Computed values

Crystal, Space group, Method, Calculated electronic band gap [eV]
tetragonal Pt₃Au, "P4/mmm, tetragonal", HSE, 0.0